Within r2SCAN, La₂IrZn₂ (C2/m) is found to have a formation energy of -0.55 eV/atom.
Within r2SCAN, Ca2MgCu3As4 (P-4m2) is found to have an interband contribution to ε_2 at 3 eV of 14 and an interband contribution to ε_2 at 5 eV of 8.0.
Ba₂GaTe (Cmcm) was studied in r2SCAN+rVV10, where its occupation n_5p per Ba atom equals 6.0, its DOS-weighted average of E − E_F over occupied Ba 5p states equals -14.25 eV, its occupation n_4s per Ga atom equals 1.5, its DOS-weighted average of E − E_F over occupied Ga 4s states equals -5.42 eV, its occupation n_4p per Ga atom equals 2.7 and its DOS-weighted average of E − E_F over occupied Ga 4p states equals -1.19 eV.
Within r2SCAN, La₂ZnRuO₆ (R3̄) is found to have an abs(C_Q) for Zn of 4.22 MHz, a highest Zn NQR frequency of 1.27 MHz, an EFG tensor eigenvalue V_zz for Ru of -17.4 ×10²¹ V/m², an EFG asymmetry parameter η at the Ru site of 0.00, an abs(C_Q) for Ru of 194 MHz and a highest Ru NQR frequency of 58.2 MHz.
Within r2SCAN, orthorhombic perovskite NaTaO₃ (Pnma) is found to have an abs(C_Q) for Ta of 137 MHz and a highest Ta NQR frequency of 28.5 MHz.
K₄Y₃USe₈ (R3̄m) was studied in r2SCAN+rVV10, where its m_e* (∥ ab) equals 0.45 m_0 and its effective electron mass in the c direction equals 0.79 m_0.
CrPO₄·H₂O (C2/c) was studied in r2SCAN+U shifted to the HSE06 gap, where its long-wavelength refractive index equals 1.76, its ε_inf equals 3.08, its n at 589 nm equals 1.78, its optical birefringence (λ → ∞) equals 0.124, its 589 nm birefringence equals 0.131 and its Abbe number equals 43.
MgAgZnGa₂ (Cmcm) was studied in r2SCAN (remark: metallic, and in good metals electrons carry most of the heat), where its bulk/shear modulus ratio equals 3.05, its v_l equals 3.97 km/s, its speed of sound (transverse waves) equals 1.90 km/s, its average sound velocity equals 2.13 km/s, its Debye temp. equals 245 K and its minimum lattice thermal conductivity κ_min equals 0.64 W/(m K).
Within r2SCAN, hexagonal Y₃Ge₅ (P6̄2c) is found to have an occupation n_4d per Y atom of 2.2, a DOS-weighted average of E − E_F over occupied Y 4d states of -2.44 eV, an occupation n_4s per Ge atom of 1.4, a DOS-weighted average of E − E_F over occupied Ge 4s states of -8.69 eV, an occupation n_4p per Ge atom of 2.8 and a DOS-weighted average of E − E_F over occupied Ge 4p states of -3.14 eV.
Zr₂MnAl (P4/mmm) was studied in r2SCAN, where its electronic density of states at the Fermi level N(E_F) equals 0.55 per eV per atom.
V₂WCr (F4̄3m) was studied in r2SCAN, where its interband contribution to ε_2 at 0.5 eV equals 54, its interband contribution to ε_2 at 0.75 eV equals 24, its interband contribution to ε_2 at 1 eV equals 28, its interband contribution to ε_2 at 1.25 eV equals 26, its interband contribution to ε_2 at 1.5 eV equals 25 and its interband contribution to ε_2 at 2 eV equals 30.
Eu₃Ge₂As₄ (P2₁/c) was studied in r2SCAN+rVV10, where its occupation n_5d per Eu atom equals 1.5, its occupation n_4f per Eu atom equals 6.8, its DOS-weighted average of E − E_F over occupied Eu 4f states equals -0.29 eV, its occupation n_4s per Ge atom equals 1.3, its DOS-weighted average of E − E_F over occupied Ge 4s states equals -9.67 eV and its occupation n_4p per Ge atom equals 2.4.